## free-standing (011) slab of polar orthorhombic (Pca21) Hf0.5Zr0.5O2 with 8 cation layers, polar axis along c, alternating Hf/Zr layers, 3 F⁻ added to the positive face and 3 F substituted for O on the negative face per 1×2 cell (75 Å²)
r²SCAN+rVV10 results
remark: not checked against measurements
change from the bulk in the spacing between cation layers 1 and 2 (counted from the polarization's positive face): -16.5 %
change from the bulk in the spacing between cation layers 2 and 3 (counted from the polarization's positive face): 6.0 %
change from the bulk in the spacing between cation layers 3 and 4 (counted from the polarization's positive face): -3.7 %
change from the bulk in the spacing between cation layers 4 and 5 (counted from the polarization's positive face): -1.7 %
change from the bulk in the spacing between cation layers 5 and 6 (counted from the polarization's positive face): -0.5 %
change from the bulk in the spacing between cation layers 6 and 7 (counted from the polarization's positive face): 1.7 %

## a free-standing (001) film of 6 cation layers cut from polar orthorhombic (Pca21) HfO2, polar axis c, at +3% biaxial strain, with 1 × (OH⁻ added on the positive face and H⁺ added on the negative face) per 28 Å² cell
r²SCAN+rVV10 results
remark: not checked against measurements
change from the bulk in the spacing between cation layers 1 and 2 (counted from the polarization's positive face): -5.7 %
change from the bulk in the spacing between cation layers 2 and 3 (counted from the polarization's positive face): -1.5 %
change from the bulk in the spacing between cation layers 3 and 4 (counted from the polarization's positive face): -1.3 %
change from the bulk in the spacing between cation layers 4 and 5 (counted from the polarization's positive face): 1.2 %
change from the bulk in the spacing between cation layers 5 and 6 (counted from the polarization's positive face): -2.4 %

## free-standing (101) slab of polar orthorhombic (Pca21) ZrO2 with 8 cation layers, c as the polar axis, unpassivated
r²SCAN+rVV10 results
remark: this method missed its lab check; it may have no barrier to the lower form; only metastable
change from the bulk in the spacing between cation layers 1 and 2 (counted from the polarization's positive face): -23.4 %
change from the bulk in the spacing between cation layers 2 and 3 (counted from the polarization's positive face): 10.0 %
change from the bulk in the spacing between cation layers 3 and 4 (counted from the polarization's positive face): -3.1 %
change from the bulk in the spacing between cation layers 4 and 5 (counted from the polarization's positive face): -1.9 %
change from the bulk in the spacing between cation layers 5 and 6 (counted from the polarization's positive face): 3.2 %
change from the bulk in the spacing between cation layers 6 and 7 (counted from the polarization's positive face): 6.1 %

## suspended 8-cation-layer-thick TiO2 membrane cut parallel to the (100) plane of anatase (I41/amd), 2×1 cell, with 4 × (O replaced by 2 F) on each face per 72 Å² cell
r²SCAN+rVV10 results
remark: not checked against measurements
change from the bulk in the spacing between cation layers 1 and 2 (counted from the surface, mean of both faces): 8.8 %
change from the bulk in the spacing between cation layers 2 and 3 (counted from the surface, mean of both faces): -5.8 %
change from the bulk in the spacing between cation layers 3 and 4 (counted from the surface, mean of both faces): 4.8 %
change from the bulk in the spacing between cation layers 4 and 5 (counted from the surface, mean of both faces): -4.3 %

## unsupported (100) thin film of fluorite-structured CeO2 (Fm-3m) with 2 cation layers, bare surfaces
r²SCAN+rVV10 results
remark: this method missed its lab check; it may have no barrier to the lower form; only metastable
change from the bulk in the spacing between cation layers 1 and 2 (counted from the face with the higher vacuum level): -1.1 %

## a free-standing (11-20) film of 5 cation layers cut from wurtzite (P63mc) AlN, bare
r²SCAN+rVV10 results
remark: this method missed its lab check
change from the bulk in the spacing between cation layers 1 and 2 (counted from the surface, mean of both faces): -14.6 %
change from the bulk in the spacing between cation layers 2 and 3 (counted from the surface, mean of both faces): 2.9 %

## isolated slab of 12 cation layers cleaved from bulk α-Al2O3 (corundum, R-3c) along the (10-10) plane, hkl in the 4.8 × 4.8 × 13.0 Å cell setting, 2 H2O/62 Å² adsorbed on each face
r²SCAN+rVV10 results
remark: not checked against measurements
change from the bulk in the spacing between cation layers 1 and 2 (counted from the surface, mean of both faces): -1.4 %
change from the bulk in the spacing between cation layers 2 and 3 (counted from the surface, mean of both faces): 2.9 %
change from the bulk in the spacing between cation layers 3 and 4 (counted from the surface, mean of both faces): -0.8 %
change from the bulk in the spacing between cation layers 4 and 5 (counted from the surface, mean of both faces): 0.3 %
change from the bulk in the spacing between cation layers 5 and 6 (counted from the surface, mean of both faces): -0.2 %
change from the bulk in the spacing between cation layers 6 and 7 (counted from the surface, mean of both faces): 0.2 %

## a free-standing (010) film of 10 cation layers cut from β (C2/m) Ga2O3, indexed on a 12.2 × 3.0 × 5.8 Å cell, at +2% biaxial strain, bare
r²SCAN+rVV10 results
remark: this method missed its lab check
change from the bulk in the spacing between cation layers 1 and 2 (counted from the surface, mean of both faces): 13.3 %
change from the bulk in the spacing between cation layers 2 and 3 (counted from the surface, mean of both faces): -3.5 %
change from the bulk in the spacing between cation layers 3 and 4 (counted from the surface, mean of both faces): 2.3 %
change from the bulk in the spacing between cation layers 4 and 5 (counted from the surface, mean of both faces): -1.5 %
change from the bulk in the spacing between cation layers 5 and 6 (counted from the surface, mean of both faces): 1.2 %

## freestanding ZnO thin film with (10-10) orientation and 6 cation layers derived from the wurtzite structure (P63mc), bare surfaces
r²SCAN+rVV10 results
remark: this method missed its lab check
change from the bulk in the spacing between cation layers 1 and 2 (counted from the surface, mean of both faces): -3.4 %
change from the bulk in the spacing between cation layers 2 and 3 (counted from the surface, mean of both faces): -0.5 %
change from the bulk in the spacing between cation layers 3 and 4 (counted from the surface, mean of both faces): -0.2 %